First-principles data

Ta2SeS4 (space group C2/m) by PBE+D3(BJ) => mean distance from S to its 2 nearest neighbours 2.436 Å, mean distance from Se to its 2 nearest neighbours 2.532 Å
In4Te5S (space group #8) by GGA-PBEsol => mean distance from S to its 2 nearest neighbours 2.427 Å, mean distance from Te to its 2 nearest neighbours 2.809 Å